When BaCaLaAsO<sub>6</sub> (F-43m) is calculated with DFT-PBE (remark: doubtful), the hole effective mass m<sub>h</sub>* harmonically averaged over directions is 1.671 m_0. When NbZrO<sub>4</sub> (P-4m2) (biaxially strained by +2.4% in the (001) plane) is calculated with DFT-PBEsol, the lattice parameter a is 3.644 Å, the unit-cell edge length c is 5.004 Å, the theoretical density is 6.201 g/cc, the mean nearest-neighbour (NN) spacing is 2.082 Å, the shortest Zr–X distance (X in the first shell) is 2.098 Å and the longest Zr bond length in the first coordination shell is 2.098 Å. We ran DFT-PBEsol on Mo<sub>2</sub>GaC MAX phase ((0001) biaxial strain, ε<sub>∥</sub> = +1.5%, ε<sub>⊥</sub> = 0) and found that its DOS within ~0.2 eV of E<sub>F</sub> is 0.582 states/eV per atom, its ΔE vs. the undeformed cell is 6.895 meV/atom and its average in-plane stress (tensile positive) is 5.794 GPa. We ran HSE06@PBE on wurtzite ZnSe (biaxially strained by -2% in the (0001) plane) and found that its theoretical minimum vertical band gap is 2.198 eV. Experimentally, unstrained ZnSe (wurtzite, P63mc) has a band gap of 2.8 eV (0 K, direct). When BaIn2 (P4/nmm) is calculated with DFT-PBEsol, the ΔE<sub>f</sub> is -0.5 eV per atom. We ran DFT-PBE on SrAl2ZrO6 (I-42m) (remark: doubtful: it includes the strain energy of another functional's geometry) and found that its ΔE<sub>f</sub> is -3.0 eV per atom. When a sheet of NbW3S8 (+1.2% uniaxial strain along a shortest lattice vector) is calculated with DFT-PBE, the WF is 5.8 eV. When Na<sub>3</sub>VO<sub>4</sub> (I-42m) (biaxially strained by +0.8% in the (001) plane) is calculated with DFT-PBE, the static ε<sub>r</sub> is 6.